r²SCAN run on bismuth platinum oxide (Bi₇Pt₁₀O₂₄) (P1), (100) facet finished: surface formation energy = 0.69 J/m^2